First-principles data

ωB97M-V//r2SCAN+rVV10 predicts that the ligand transfer F* + SiBr4 → Br* + SiFBr3, which hands Br to a top La atom (originally bonded to 9 F) on LaF3(0001) (1.33 nm² cell) (remark: r2SCAN+rVV10 missed its lab check on barriers) has an activation energy from the adsorbed state of 0.27 eV, a transition-state energy relative to the separated reactants of -0.43 eV, a reverse activation barrier relative to the adsorbed products of 1.12 eV and an overall barrier including desorption (largest rise from any state to a later one) of 0.72 eV. PBE0-D3(BJ)//ωB97X-D3(BJ) predicts that the reaction ScCl3(g) + SiHCl3(g) → Sc(SiCl3)Cl2(g) + HCl(g) (remark: not checked against measurements) has an enthalpy change from reactants to products at 298 K of 139.4 kJ/mol.